According to r2SCAN+U, LiNiMnO₄ (space group #74) has a bulk modulus of 139 GPa.
According to r2SCAN meta-GGA, Li₂CoSn₅ (space group #5) has a density of 5.85 g/cm³, an energy above competing phases of 141 meV/atom, a cohesive energy of 3.05 eV/atom and a states at Fermi level of 0.22 per eV per atom.
According to G0W0 from r2SCAN, Cs₅Li₃Al₆TiF₃₀ (space group #8) has a least direct gap by G0W0 from r2SCAN of 6.41 eV and an excess of the least direct gap over the band gap by G0W0 from r2SCAN of 0.01 eV.
At the r2SCAN meta-GGA level, Cs5Ag5ZnAs4 (space group P2/m) shows an energy of formation of -0.42 eV/atom.
At the r2SCAN+rVV10 level, In₄Sb₃ (space group #160) shows a volume of 32.3 Å³/atom.
At the r2SCAN meta-GGA level, In₄W₂CON₆ (space group #144) shows a density of 6.67 g/cm³ and a cohesive energy of 4.87 eV/atom.
According to r2SCAN+U, CrVO3 (space group R3c) (remark: the magnetic order is undecided) has a largest atomic moment of 2.39 μB, a magnetisation of 0.00 T and a lead of parallel spins over the best other order of -29 meV per magnetic atom.
At the r2SCAN+rVV10 level, In₅BiSe (space group #164) shows a net moment of 0.00 μB/atom.
At the DFT (PBEsol) level, Co5AlSi2 (space group Immm) shows a largest atomic moment of 1.09 μB, a magnetisation of 0.49 T, a size of the spin polarisation at Fermi level of 12 % and a lead of parallel spins over the best other order of 7 meV per magnetic atom.
At the r2SCAN+rVV10 level, GeSbAsSe5 (space group P21) shows an energy of formation of -0.23 eV/atom.
At the DFT (PBEsol) level, the (20-3) surface plane of WNi₂B₂ (space group #12) (spin polarization neglected) shows a surface energy of 2.82 J/m2.
According to r2SCAN+rVV10, Ni₃GeS₅ (space group #63) has a largest atomic moment of 0.77 μB, a magnetisation of 0.00 T, a size of the spin polarisation at Fermi level of 0.00 % and a lead of parallel spins over the best other order of -27 meV per magnetic atom.
According to r2SCAN+rVV10, ScIrS₃ (space group #2) has a volume of 18.2 Å³/atom.
At the r2SCAN meta-GGA level, Mn₂ZrO₆ (space group #136) shows a shear modulus of 110 GPa and a Young's modulus of 284 GPa.
According to r2SCAN+U fit to orders, Monte Carlo, V3O5 (space group Cmcm) has a Curie temperature by the fit to orders of 169 K.
According to r2SCAN meta-GGA, BaPoO3 (space group Imma) has a density of 7.72 g/cm³, an energy above competing phases of -29 meV/atom and a cohesive energy of 4.50 eV/atom.
At the r2SCAN meta-GGA level, MoRh₂Cu (space group #119) shows a volume of 13.6 Å³/atom.
At the r2SCAN meta-GGA level, Na2GaBO4 (space group P21/c) shows a density of 3.74 g/cm³ and a cohesive energy of 5.01 eV/atom.
At the r2SCAN meta-GGA level, SnMoO4(TeO3) (space group P1) shows a calculated band gap of 3.58 eV.
According to r2SCAN meta-GGA, CaGeO₄ (space group #19) has a density of 4.08 g/cm³, an energy above competing phases of 88 meV/atom and a cohesive energy of 4.92 eV/atom.
According to r2SCAN meta-GGA, MoFe₃Al₆Si₂ (space group #129) has a largest atomic moment of 1.24 μB, a magnetisation of 0.00 T, a size of the spin polarisation at Fermi level of 0.00 % and a lead of parallel spins over the best other order of -114 meV per magnetic atom.
At the r2SCAN+rVV10 level, Au₂SnMoS₆ (space group #44) shows a volume of 30.5 Å³/atom.
According to HSE06 hybrid DFT, Li4Mn(O2)3 (space group R3c) has a volume of 9.6 Å³/atom.
At the r2SCAN meta-GGA level, Mn₅AgGe₄ (space group #129) shows an energy of formation of -0.02 eV/atom.
At the AFQMC on cohesion (with the RPA's size correction) level, ZrSeS (space group #11) shows a cohesive energy by AFQMC of 5.61 eV per atom and a share of the cohesive energy that comes from correlation of 37 %.
At the r2SCAN meta-GGA level, MgScHfTiO₆ (space group #146) shows a largest atomic moment of 0.61 μB, a magnetisation of 0.00 T and a lead of parallel spins over the best other order of -3 meV per magnetic atom.
At the r2SCAN+rVV10 level, rhombohedral Bi (space group R-3m) shows a density of 9.74 g/cm³, an energy above competing phases of 0 meV/atom, a cohesive energy of 2.52 eV/atom and a states at Fermi level of 0.08 per eV per atom. In experiments on Bi (R-3m), the density is 9.8 g/cm³ (A7, 293 K) and the cohesive energy is 2.15 eV per atom.
At the r2SCAN meta-GGA level, HfTi2O6 (space group P21/c) shows a density of 5.97 g/cm³, an energy above competing phases of 20 meV/atom and a cohesive energy of 7.11 eV/atom.
At the DFT (PBEsol) level, Dy₂MgS₄ (space group #227) (remark: 4f levels left out) shows a calculated band gap of 1.64 eV. As measured, Dy2MgS4 (monoclinic) has a band gap of 2.38 eV (single crystal).
At the r2SCAN meta-GGA level, LiSc2Cr3O6(CO3)2 (space group P-1) shows an energy of formation of -2.48 eV/atom.
According to an optimally tuned hybrid with spin-orbit coupling, beta-BaCu₂S₂ has a calculated band gap of 1.58 eV. When BaCu2S2 (phase not stated) is measured, the band gap is 2.3 eV.
At the r2SCAN meta-GGA level, Ba5B29O4 (space group C2) shows a density of 4.21 g/cm³, an energy above competing phases of 36 meV/atom and a cohesive energy of 6.17 eV/atom.